Computed values

LDA gives Hf₂CS MAX phase (P6₃/mmc, no. 194) a repulsive spin-fluctuation interaction strength μs of 0.02. LDA gives Sc₄ZrO (C2/c, no. 15) a repulsive spin-fluctuation interaction strength μs of 0.58. LDA gives Mg2Ir6B (Fm-3m) a repulsive spin-fluctuation interaction strength μs of 0.11.